DFT results

1. vanadium indium germanide (V6InGe) (Pm-3, no. 200): r²SCAN volume-normalised absorption cross-section of a small spherical particle in water over 400–700 nm 11 μm²/μm³, volume-normalised absorption cross-section of a small spherical particle in water over 700–1350 nm 4.1 μm²/μm³
2. rhodium palladium antimonide (Rh2PdSb) (P4/mmm, no. 123): r²SCAN volume-normalised absorption cross-section of a small spherical particle in water over 400–700 nm 9.8 μm²/μm³, volume-normalised absorption cross-section of a small spherical particle in water over 700–1350 nm 2.3 μm²/μm³
3. Mg-Zr-Au compound MgZr4Au5 (P4/mmm, no. 123): r²SCAN volume-normalised absorption cross-section of a small spherical particle in water over 400–700 nm 25 μm²/μm³, volume-normalised absorption cross-section of a small spherical particle in water over 700–1350 nm 5.0 μm²/μm³
4. La-Pd-Au compound La2PdAu2 (C2/m, no. 12): r²SCAN volume-normalised absorption cross-section of a small spherical particle in water over 400–700 nm 23 μm²/μm³, volume-normalised absorption cross-section of a small spherical particle in water over 700–1350 nm 6.2 μm²/μm³
5. BaNi2Ir (R-3m): r²SCAN volume-normalised absorption cross-section of a small spherical particle in water over 400–700 nm 13 μm²/μm³, volume-normalised absorption cross-section of a small spherical particle in water over 700–1350 nm 2.9 μm²/μm³
6. Mg-V-Al compound Mg3V2Al18 (Fd-3m, no. 227): r²SCAN volume-normalised absorption cross-section of a small spherical particle in water over 400–700 nm 7.3 μm²/μm³, volume-normalised absorption cross-section of a small spherical particle in water over 700–1350 nm 2.4 μm²/μm³
7. Ti-Ga-Al compound Ti5GaAl2 (I4/mmm, no. 139): r²SCAN volume-normalised absorption cross-section of a small spherical particle in water over 400–700 nm 15 μm²/μm³, volume-normalised absorption cross-section of a small spherical particle in water over 700–1350 nm 4.8 μm²/μm³
8. lanthanum gold tin antimonide (La2Au4SnSb) (P-3m1, no. 164): r²SCAN volume-normalised absorption cross-section of a small spherical particle in water over 400–700 nm 17 μm²/μm³, volume-normalised absorption cross-section of a small spherical particle in water over 700–1350 nm 6.2 μm²/μm³
9. Co-Ni-Al compound CoNi6Al (P4/mmm, no. 123): r²SCAN volume-normalised absorption cross-section of a small spherical particle in water over 400–700 nm 14 μm²/μm³, volume-normalised absorption cross-section of a small spherical particle in water over 700–1350 nm 3.3 μm²/μm³
10. Nb-V-Mo compound NbV2Mo (Pmma, no. 51): r²SCAN volume-normalised absorption cross-section of a small spherical particle in water over 400–700 nm 11 μm²/μm³, volume-normalised absorption cross-section of a small spherical particle in water over 700–1350 nm 3.6 μm²/μm³
11. strontium copper phosphide (Sr2Cu3P4) (Ibam, no. 72): r²SCAN volume-normalised absorption cross-section of a small spherical particle in water over 400–700 nm 9.5 μm²/μm³, volume-normalised absorption cross-section of a small spherical particle in water over 700–1350 nm 6.3 μm²/μm³
12. Tm-Pd-Sn compound TmPdSn (Pnma, no. 62): r²SCAN volume-normalised absorption cross-section of a small spherical particle in water over 400–700 nm 19 μm²/μm³, volume-normalised absorption cross-section of a small spherical particle in water over 700–1350 nm 7.4 μm²/μm³
13. Sc4AgAl3 (P4/mmm): r²SCAN volume-normalised absorption cross-section of a small spherical particle in water over 400–700 nm 17 μm²/μm³, volume-normalised absorption cross-section of a small spherical particle in water over 700–1350 nm 4.5 μm²/μm³
14. TaWMo2 (Imm2): r²SCAN volume-normalised absorption cross-section of a small spherical particle in water over 400–700 nm 10 μm²/μm³, volume-normalised absorption cross-section of a small spherical particle in water over 700–1350 nm 4.1 μm²/μm³
15. lanthanum platinum telluride (LaPtTe) (C2/m, no. 12): r2SCAN+rVV10 volume-normalised absorption cross-section of a small spherical particle in water over 400–700 nm 9.0 μm²/μm³, volume-normalised absorption cross-section of a small spherical particle in water over 700–1350 nm 1.8 μm²/μm³
16. LaMgGeH (P4/nmm, no. 129): r²SCAN volume-normalised absorption cross-section of a small spherical particle in water over 400–700 nm 10 μm²/μm³, volume-normalised absorption cross-section of a small spherical particle in water over 700–1350 nm 2.7 μm²/μm³